Computed values

[PW91] Ru3Ag [Pm-3m, cubic], at the lattice parameters of Ru3Rh: magnetic moment per atom = 0.30 μB/atom